First-principles data

[DFT (r2SCAN)] AlCd (P-6m2), 1 + 1 superlattice: mean density of states in a window of roughly ±0.4 eV centred on EF = 0.382 states/eV per atom
[DFT (PBEsol)] Fe₆Al₃V₂Si (Cmmm) (remark: doubtful: the average over energy may be far from the value at the Fermi level itself, and can even change the other way): mean density of states in a window of roughly ±0.4 eV centred on EF = 0.612 states/eV per atom
[HISS] Ti2FeCoAl8 (I4/mmm), on the lattice of Mn2FeCoAl8: mean density of states in a window of roughly ±0.4 eV centred on EF = 0.259 states/eV per atom, spin polarization near the Fermi level = 22.72 %, maximum site-projected spin moment = 1.442 Bohr magnetons
[DFT (r2SCAN)] FeNi₂HgN (P4/mmm): mean density of states in a window of roughly ±0.4 eV centred on EF = 0.541 states/eV per atom, spin polarization near the Fermi level = -34.30 %, maximum site-projected spin moment = 2.584 Bohr magnetons
[DFT (PBEsol)] SrNiSi2 (C2/m): mean density of states in a window of roughly ±0.4 eV centred on EF = 0.381 states/eV per atom
[HISS] ordered Mg₀.₇₅Zn₀.₂₅Ge₂ (R-3m): mean density of states in a window of roughly ±0.4 eV centred on EF = 0.170 states/eV per atom
[DFT (r2SCAN)] TaRuN (P4/nmm): mean density of states in a window of roughly ±0.4 eV centred on EF = 0.569 states/eV per atom, maximum zone-centre vibrational frequency of the computational cell = 594.9 cm-1
[hybrid DFT (HSE06)] SrCuO₂ (Cmmm): mean density of states in a window of roughly ±0.4 eV centred on EF = 0.146 states/eV per atom
[DFT (PBEsol)] Pd₃Si (C2/m): mean density of states in a window of roughly ±0.4 eV centred on EF = 0.279 states/eV per atom, G_VRH = 58.62 GPa, aggregate Young's modulus Y (VRH) = 159.1 GPa, maximum zone-centre vibrational frequency of the computational cell = 363.4 cm-1, isotropic Poisson ratio (VRH) = 0.357, longitudinal wave speed cL in a polycrystal = 5.066 km/s
[rMS-RPBEl] Mg6NiPtPd4 (I4/mmm): mean density of states in a window of roughly ±0.4 eV centred on EF = 0.298 states/eV per atom
[HSE12s] Pd6In3Mg2Ga (Cmmm): mean density of states in a window of roughly ±0.4 eV centred on EF = 0.306 states/eV per atom
[DFT (PBEsol)] La6Tl4AlGa (C2/m) (remark: doubtful: it relaxed to a cell whose proportions differ from the given one's by over 8%): mean density of states in a window of roughly ±0.4 eV centred on EF = 0.837 states/eV per atom, G_VRH = 19.30 GPa, aggregate Young's modulus Y (VRH) = 51.84 GPa, maximum zone-centre vibrational frequency of the computational cell = 190.4 cm-1, energy relative to the composition-weighted average of La₃Tl₂Ga and La₃Tl₂Al in their P-3m1 forms = -0.457 meV per atom, isotropic Poisson ratio (VRH) = 0.343
[rVV10] W₂TiMoTe₈ (P-6m2), -0.75% uniaxial strain along [11-20]: mean density of states in a window of roughly ±0.4 eV centred on EF = 0.327 states/eV per atom, strain energy = 0.391 meV per atom, applied uniaxial stress (σ > 0 for tension) = -0.629 GPa
[DFT (PBEsol)] In₂SnPb (F222): mean density of states in a window of roughly ±0.4 eV centred on EF = 0.494 states/eV per atom, energy relative to the composition-weighted average of InSn and InPb in their I41/amd forms = 4.344 meV per atom
[vdW-DF2] Ba₂MgAgAu₄Zn₄ (C2/m): mean density of states in a window of roughly ±0.4 eV centred on EF = 0.424 states/eV per atom
[HISS] Ca3EuSn8 (P-3m1): mean density of states in a window of roughly ±0.4 eV centred on EF = 0.114 states/eV per atom, spin polarization near the Fermi level = 6.78 %, maximum zone-centre vibrational frequency of the computational cell = 178.3 cm-1, maximum site-projected spin moment = 7.019 Bohr magnetons, energy relative to the composition-weighted average of CaSn₂ and EuSn₂ in their P-3m1 forms = -0.866 meV per atom
[DFT (r2SCAN)] Sr3CuAg2As3 (R32): mean density of states in a window of roughly ±0.4 eV centred on EF = 0.161 states/eV per atom, maximum zone-centre vibrational frequency of the computational cell = 216.6 cm-1, energy relative to the composition-weighted average of SrCuAs and SrAgAs in their P-6m2 forms = -1.984 meV per atom
[DFT (PBEsol)] Ti₅MoC₃N₃ (P3m1): mean density of states in a window of roughly ±0.4 eV centred on EF = 0.352 states/eV per atom, G_VRH = 199.8 GPa, aggregate Young's modulus Y (VRH) = 489.1 GPa, elastic stiffness c11 = 556.5 GPa, elastic stiffness c12 = 152.0 GPa, elastic stiffness c13 = 175.8 GPa
[LAK] AgS₂ (Pa-3): mean density of states in a window of roughly ±0.4 eV centred on EF = 0.464 states/eV per atom
[r²SCAN+SOC] Hf₃ZrTi₂Au₃Cu₃ (Cmm2), +2.4% uniaxial strain along [001]: mean density of states in a window of roughly ±0.4 eV centred on EF = 0.501 states/eV per atom
[optB86b-vdW] Y6ZnAg (I4/mmm): mean density of states in a window of roughly ±0.4 eV centred on EF = 1.310 states/eV per atom, energy relative to the composition-weighted average of Y₃Zn and Y₃Ag in their P4/mmm forms = 1.111 meV per atom
[DFT (PBEsol)] YZr₄O₉ (P1): mean density of states in a window of roughly ±0.4 eV centred on EF = 0.295 states/eV per atom
[DFT (r2SCAN)] Hf₃MoW₂N₆ (R32): mean density of states in a window of roughly ±0.4 eV centred on EF = 0.395 states/eV per atom, maximum zone-centre vibrational frequency of the computational cell = 614.4 cm-1
[DFT (r2SCAN)] Ca8Cd3Ag (P422), on the lattice of Ca8Zn3Ag: mean density of states in a window of roughly ±0.4 eV centred on EF = 0.766 states/eV per atom